DFT results

According to RPBE on r²SCAN geometries, vacancy-mediated migration of tin in molybdenum mononitride (No. 62) (on Mo's site, paired with a vacancy of Mo, axes b < c < a, rich limits set by the pure elements or spontaneous vacancies, ignoring other compounds) (remark: the same calculation in r2SCAN missed its lab check; the perfect host can distort, which makes this less sure; a structure wasn't relaxed in its final electronic state; diffusion in real samples may be far faster) has a diffusion activation energy at the equilibrium vacancy concentration under Mo-rich conditions of 2.30 eV and a diffusion activation energy at the equilibrium vacancy concentration under N-rich conditions of 1.86 eV. At the r²SCAN molecular dynamics level, one impact of a neutral 75 eV Ar atom on bare Mo(110) surface (incident along the normal, aimed at a point 0.1 Å from the middle of the widest gap between the top atoms, on a line that passes 1.56 Å from Mo at the top and 1.72 Å from Mo at the top, slab at 0 K, depths below the host's highest atom, negative above it) (remark: one trajectory, not a mean) shows a kinetic energy (KE) of the substrate atoms at a simulation time of 0.7 fs of 0.00 eV, a kinetic energy (KE) of the substrate atoms at a simulation time of 4.1 fs of 0.00 eV, a kinetic energy (KE) of the substrate atoms at a simulation time of 7.5 fs of 0.00 eV, a kinetic energy (KE) of the substrate atoms at a simulation time of 10.9 fs of 0.00 eV, a kinetic energy (KE) of the substrate atoms at a simulation time of 14.4 fs of 0.03 eV and a kinetic energy (KE) of the substrate atoms at a simulation time of 18.1 fs of 0.44 eV. According to HISS, a near-interfacial As vacancy in the Al2O3/GaAs(001) heterostructure (Ga-terminated substrate) (4.7 Å into the GaAs from interface 1, the upper cation-terminated (001) face of GaAs against Al2O3, at a site bonded to 4 Ga) (remark: one site in one model; shallow levels aren't counted; a nearby site is lower; a lower state of another sort isn't counted; the defect moves or rebonds away from this site) has a preferred charge state in the p-type limit (Fermi level at the GaAs VBM) of 3 e and a q(E_F = E_CBM), GaAs of -3 e. According to optB88-vdW//rev-vdW-DF2, the reaction N2H4* → NH2NH* + H* on Rh(111) precovered with 11.9 F per nm² (1.01 nm² cell) (remark: the same calculation in rev-vdW-DF2 missed its lab check on clean surfaces' barriers; a lower path, on which other bonds change too, may exist; any barrier to entering the layer is left out) has an E_a,app (from the gas-phase reactant) of -0.76 eV. At the PBEsol ΔSCF on r²SCAN+rVV10 geometries level, a C atom (bonded to H, 2 C and Ru; one of 5 alike) of intact adsorbed RuCp2 on pristine Co(0001) (coverage 1.19 per nm²) (remark: not checked against measurements; partly dissociated, with a bond stretched by over 18%; at best metastable, as a reacted form is lower) shows a C 1s core-level shift relative to C bonded to H, 2 C and Ru in gas-phase RuCp2 (adsorbate-free surface's work function added) of -0.38 eV. At the PBEsol on HSE06 geometries level, technetium incorporated on the silicon sublattice in alpha-quartz silicon(IV) oxide (No. 154) (charge -1, spin 2, about C2 symmetry, nucleus: O with 2 Si at 1.60 to 1.62 Å, 3.54 Å from the atom with the most spin, mean of 2 alike) shows a Fermi contact hyperfine coupling a_iso of ¹⁷O of -0.89 MHz, a ¹⁷O anisotropic hfi parameter (A∥ − a)/2 of -0.23 MHz, a ¹⁷O nuclear quadrupole coupling e²Qq/h of -5.43 MHz and a Voronoi spin population of the atom of 0.006 electrons. At the rev-vdW-DF2 level, the reaction HCOOH* → CHOH* + O* on Ir(111) precovered with 1.9 (MeCp) per nm² (1.61 nm² cell) (remark: not checked against measurements) shows a reaction energy with each species adsorbed separately of 0.15 eV. According to HSE06 on r²SCAN geometries, a Zn atom (neighbours O at 1.98, 1.99 and 2.01 Å; H at 1.61 Å; nearest metal Zn at 2.92 Å; 1.61 Å from the defect) at interstitial H (charge -1; as H on metal; nearest metals Zn at 1.6 Å, In at 2.0 Å, In at 2.7 Å, Zn at 2.7 Å and Zn at 2.8 Å) in amorphous In-Zn mixed oxide with a molar In-to-Zn ratio of 1:1 (remark: such values missed their lab check; a learned potential made the glass; usually not the lowest form at this charge; includes a lasting rearrangement of the glass) has a C_Q (e²qQ/h) of ⁶⁷Zn of -13.7 MHz and an asymmetry parameter η of the electric field gradient tensor of 0.69. According to DD-PBE0 on HSE06 geometries, an yttrium–fluorine defect pair (Y_Hf–F_O) in polar orthorhombic hafnium(IV) oxide (No. 29) (charge -1, spin 1/2, on the O site with 3 Hf at a mean 2.10 Å, about C1 symmetry, nucleus: Hf with 6 O at 2.07 to 2.40 Å and 1 F at 2.16 Å, with the most spin) (remark: this charge is never the stable one; the electron may be partly the host's own) has a Voronoi spin population of the atom of 0.271 electrons. At the optB86b-vdW on r²SCAN geometries level, Ga on V's site in VN (P-6m2) (rich limits set by the pure elements or spontaneous vacancies, ignoring other compounds) (remark: not checked against measurements) shows a dissolution energy of Ga from bulk Ga (V-rich) of 4.77 eV and a dissolution energy of Ga from bulk Ga (N-rich) of 2.03 eV. At the RPBE//r²SCAN+rVV10 level, the removal of one surface atom as AuO(g) on O-covered Au(111) at a coverage of 4.6 O atoms/nm², starting from the clean surface (0.87 nm² cell) (remark: not checked against measurements; a rebuilt layer, which a real surface needn't reach; an upper bound) shows a lowest removal energy found among the sites, with any ligands supplied by the surface of 2.50 eV. According to r²SCAN+rVV10, diantimony tritelluride (No. 166) (tetradymite structure, in tension along [2-1-10], other stresses relaxed) (remark: past the first instability in r2SCAN+rVV10) has a lateral strain in the [01-10] direction at 20% elongation of -7.2 %, a lateral strain in the [01-10] direction at 22.5% elongation of -7.7 %, a lateral strain in the [01-10] direction at 24.2% elongation of -7.7 %, a lateral strain in the [01-10] direction at 25% elongation of -7.7 %, a lateral strain in the [01-10] direction at 25.6% elongation of -7.7 % and a lateral strain in the [01-10] direction at 26.2% elongation of -7.7 %.